DFT results

r²SCAN+U predicts that F6NiSr (R-3) has a Ni quadrupolar coupling constant CQ (absolute value) of 1.04 MHz, a highest ν_NQR(Ni) of 0.519 MHz, a Vzz(F) of 21.6 ×10²¹ V/m² and an EFG asymmetry parameter η at the F site of 0.10.

r2SCAN predicts that As4NiPd3Ti2Zr (Pm) has a Ni quadrupolar coupling constant CQ (absolute value) of 14.4 MHz and a highest ν_NQR(Ni) of 7.24 MHz.

r²SCAN+rVV10 predicts that GeLuTe3 (P-31m) has a Ge quadrupolar coupling constant CQ (absolute value) of 23.1 MHz, a highest ν_NQR(Ge) of 3.85 MHz, a Vzz(Te) of 47.4 ×10²¹ V/m² and an EFG asymmetry parameter η at the Te site of 0.05.

r²SCAN+U predicts that Cs2RbNpCl6 (P21/c) has a Rb quadrupolar coupling constant CQ (absolute value) of 2.42 MHz and a highest ν_NQR(Rb) of 1.31 MHz.

r2SCAN gives NbO5V (Pnma) a V quadrupolar coupling constant CQ (absolute value) of 1.29 MHz and a highest ν_NQR(V) of 0.269 MHz.

r2SCAN gives GaIr2Zr (I4/mmm) a Ga quadrupolar coupling constant CQ (absolute value) of 5.34 MHz and a highest ν_NQR(Ga) of 2.67 MHz.

r2SCAN predicts that CaNiAl4 (Cmcm) has a Ni quadrupolar coupling constant CQ (absolute value) of 6.03 MHz and a highest ν_NQR(Ni) of 3.39 MHz.

r2SCAN gives CrTe4TiV (Cm) a Ti quadrupolar coupling constant CQ (absolute value) of 16.7 MHz, a highest ν_NQR(Ti) of 3.45 MHz, a Vzz(V) of -0.89 ×10²¹ V/m², an EFG asymmetry parameter η at the V site of 0.53, a V quadrupolar coupling constant CQ (absolute value) of 1.12 MHz and a highest ν_NQR(V) of 0.233 MHz.

r²SCAN+rVV10 predicts that NaNp3Rb3S8 (R-3m) has a Na quadrupolar coupling constant CQ (absolute value) of 1.04 MHz and a highest ν_NQR(Na) of 0.519 MHz.

r2SCAN gives Al2B2Ru3 (Cmmm) a B quadrupolar coupling constant CQ (absolute value) of 0.446 MHz and a highest ν_NQR(B) of 0.229 MHz.

r2SCAN predicts that NaLi6TaO6 (R-3m) has a Li quadrupolar coupling constant CQ (absolute value) of 0.212 MHz, a highest ν_NQR(Li) of 0.107 MHz, a Vzz(Ta) of 14.1 ×10²¹ V/m², an EFG asymmetry parameter η at the Ta site of 0.00, a Ta quadrupolar coupling constant CQ (absolute value) of 1078 MHz and a highest ν_NQR(Ta) of 231 MHz.

r²SCAN+rVV10 gives C20H22Cl2N2O6PdS2 (P-1) a S quadrupolar coupling constant CQ (absolute value) of 32.2 MHz, a highest ν_NQR(S) of 16.2 MHz, a Vzz(Cl) of 18.2 ×10²¹ V/m², an EFG asymmetry parameter η at the Cl site of 0.20, a Cl quadrupolar coupling constant CQ (absolute value) of 35.9 MHz and a highest ν_NQR(Cl) of 18.1 MHz.